First-principles data

bct In, +1.5% equibiaxial strain in (001); PBEsol+SOC; D(E) averaged from about 0.2 eV below to about 0.2 eV above EF: 0.447 states/eV per atom; mean magnitude of the group velocity on the Fermi surface: 14.83 10⁵ m/s